crystal & space group & functional & heat of formation [eV per atom] & lab value \\
\hline
RbMgP & P4/nmm & r²SCAN+rVV10 & -0.80 & - \\
KIr₂B₂H & P4/mmm & r2SCAN & -0.36 & - \\
Rh₄As₃Te₂ & R3m & r2SCAN & -0.43 & - \\
Na₂Pt₂O₃ & I4₁/amd & r2SCAN & -0.86 & - \\
Au₂TlP₂ & Cmcm & r2SCAN & -0.20 & - \\
CdBeSiSe₄ & I-4 & r²SCAN+rVV10 & -0.68 & - \\
BaSeS & P-1 & r²SCAN+rVV10 & -1.66 & - \\
Zn3(PO4)2 & P21/c & r2SCAN & -2.12 & Zn3(PO4)2 (phase not stated): formation enthalpy = -2892 kJ/mol, or -2.306 eV/atom (298 K) \\